crystal & symmetry & case & method & remark & result \\
\hline
OH-covered Cu$_2$O(100) (5.6 bridging OH per nm²), a model for native Cu oxide & - & reaction O-H* + hexyne → O-(hexyne·H)* (hexyne = 3-hexyne), 1.43 nm² periodic slab model & r2SCAN+rVV10 & this method missed its lab check on barriers; a lower path may exist & barrier height measured from the adsorbed state 1.24 eV; transition-state level, with the zero of energy at the separated reactants 0.44 eV \\
*Al(CH$_3$)I → *Al(CH$_3$) + *I over Mo(111) & - & - & r2SCAN+rVV10//rev-vdW-DF2 & this method puts whole depositions too far uphill & energy of reaction with all species adsorbed separately -0.67 eV \\
perovskite CaTiO3 & - & (001) film at 0% biaxial strain, space group Pnma & GGA-PBEsol & not checked against measurements & strain energy with respect to the stress-free structure 0.0 meV per formula unit; mean biaxial stress (negative if compressive) 0.2 GPa \\
cubic BAs & F-43m & N on As's site, neutral, 1e20 defects/cm³, 300 K, relaxation-time approximation & HSE06 (partly with r2SCAN force constants) + T-matrix and Boltzmann transport & the same calculation in r2SCAN missed its lab check & cut-off frequency below which phonon modes account for 50% of the lattice heat conduction 3.6 THz; phonon mean free path ℓ at which the normalised accumulated κ is 50% 400 nm \\
monoclinic HfO2 & P21/c & Al on Hf's site, charge 0, spin 1/2, about C1 symmetry, nucleus: O with 3 Hf at 2.04 to 2.17 Å, 2.74 Å from the atom with the most spin & HSE & a lower, rearranged state exists & a$_{iso}$(¹⁷O) -8.98 MHz; ¹⁷O anisotropic hfi parameter (A∥ − a)/2 -7.16 MHz; oxygen-17 quadrupole coupling constant (QCC) 1.25 MHz; EFG asymmetry parameter η 0.77; atomic spin population (Voronoi partitioning) 0.039 electrons; site-projected net spin of s character (PAW sphere) 0.001 electrons \\
RuO$_4$ on AlN(0001) terminated by a 3:1 mix of NH$_2$ and NH$_3$ on the top Al atoms & - & not dissociated, surface concentration 1.00E14 cm-2 & r2SCAN+rVV10 & the gap nearly closes, so it's sensitive to the cell and method; the slab has an unscreened polarization field & min. nonbonded d(O···H), O in adsorbate, H in surface 2.35 Å; maximum change in Ru–O bond length upon adsorption 0.011 Å \\
MgO & Fm$\bar{3}$m, No. 225 & v$_\text{Mg}$, charge +2, spin 2, about D4h symmetry, nucleus: Mg with 6 O at 2.06 to 2.11 Å, 4.74 Å from the atom with the most spin, mean of 2 alike & r2SCAN on HSE06 geometries & HSE06, which gave the structure, may spread the hole too far; the isotropic part lacks core polarization & isotropic hyperfine constant a(²⁵Mg) 0.45 MHz; dipolar hyperfine constant b(²⁵Mg) with A∥ = a + 2b -0.11 MHz \\
non-crystalline In–Ga–Zn oxide with [In]:[Ga]:[Zn] = 3:1:1 & - & In atom (bonded to 5 O; 3.23 Å from the defect) at an O vacancy holding one H (charge -1; as H on metal; the missing O was bonded to 2 In and 1 Zn; nearest metals Ga at 1.1 Å, Zn at 1.8 Å, Zn at 2.0 Å, In at 3.3 Å and Zn at 3.4 Å) & r²SCAN & such values missed their lab check, which had only other elements; a learned potential made the glass; it may ionize in a larger cell; metals trap two of the electrons, and in HSE06 such forms are almost never as stable as charge +1 & ¹¹⁵In nuclear quadrupole coupling constant (C_Q) 173 MHz; EFG asymmetry parameter η 0.87 \\
non-crystalline In–Ga–Zn oxide with [In]:[Ga]:[Zn] = 2:1:3 & - & O vacancy (charge +1; the missing O was bonded to 2 In and 2 Zn; nearest metals Zn at 2.0 Å, In at 2.0 Å, In at 2.4 Å, Zn at 2.8 Å and In at 3.4 Å) & LAK on r2SCAN geometries & not checked against measurements; a learned potential made the glass; it may ionize in a larger cell; this form is never the stable one in HSE06 & In, Ga and H hyperfine-induced ESR width (SD of the full spectrum about its centre) 444.7 mT; square root of the second central moment of the full EPR spectrum due to In, Ga and H hyperfine interactions without the nucleus contributing most 15.9 mT; spin-density participation ratio normalised to a cell of about 160 atoms 0.044 \\
gas-phase reaction SnCl4 + HF → SnFCl3 + HCl & - & - & PBE0-D3(BJ) & - & transition-state imaginary wavenumber (magnitude) 482 1/cm; transition-state F-H bond length (bond being broken) 1.208 Å; transition-state Sn-Cl bond length (bond being broken) 2.663 Å; r‡(Cl···H), forming 1.493 Å; r‡(Sn···F), forming 2.066 Å \\
rupture of the B–O linkage in [B(OH)F$_2$-OSiH$_3$]⁻, a molecular cluster model of borosilicate glass, on reaction with HF$_2$⁻ under aqueous conditions & - & 3 further explicit waters, etchant at 1 mol/L, an alternative to the lowest path found, dissociative path & ωB97M-V/SMD//B3LYP-D4 & this method missed its lab check; continuum solvation is poor at so high a charge & ΔG‡(25 °C, largest rise from reactants or any earlier minimum) 100.9 kJ/mol \\
InH$_3$(AsH$_3$)(g) dissociating to InH$_3$(g) and AsH$_3$(g) & - & - & ωB97M-V//ωB97X-D3(BJ) & not checked against measurements & BDE at 0 K 0.28 eV \\
InGaZnO$_4$ (amorphous, quench rate = 270 K/ps) & - & O atom (bonded to 2 In, 1 Ga and 1 Zn; 3.65 Å from the defect) at an O vacancy holding two H (charge +2; as one H on metal and a hydroxyl; the missing O was bonded to 1 In, 1 Ga and 2 Zn; nearest metals Ga at 1.8 Å, In at 2.1 Å, Zn at 2.4 Å, Zn at 2.5 Å and In at 3.5 Å) & r²SCAN & such values missed their lab check; a learned potential made the glass & ¹⁷O quadrupole coupling constant (C_Q) 0.77 MHz; EFG asymmetry parameter η 0.87 \\
near-interfacial V_O center in the Al$_2$O$_3$ (amorphous)/β-Ga$_2$O$_3$($\bar{2}$01) stack & - & 0.7 Å into the amorphous Al2O3 from interface 2, total charge +1, reaction: H in the O vacancy → the vacancy + H on a nearby anion & HISS + transition-state theory with a kT/h prefactor & one path at one site in one model; not checked against measurements & log10(k$_{forward}$ [s⁻¹]), ZPE included, at 125 °C -18.7; log10(k$_{forward}$ [s⁻¹]), ZPE included, at 400 °C -5.6 \\
decomposition of surface-bound Co(CH$_2$CHCH$_2$)(CO)$_2$ to surface-bound Co(CH$_2$CHCH$_2$)(CO) and CO on silicon-terminated CoSi$_2$(111) & - & - & rev-vdW-DF2 & this method missed its lab check; no saddle, as the path falls straight to the products & peak energy of the proposed reaction pathway with respect to the adsorbed reactant 0.20 eV \\
Pt segregant at the N-terminated Cu(111)/TiN(111) coincidence interface & - & substituting at the Cu site of greatest compression, areal density one solute per 0.66 nm², 4:3 cell matching, rotation angle 30°, TiN in-plane strains of -2.4% and -2.4% & r²SCAN & not checked against measurements; an idealized interface, with no sites tried inside the TiN & segregation energy relative to a substitutional site in bulk Cu (negative = favorable segregation) 0.66 eV \\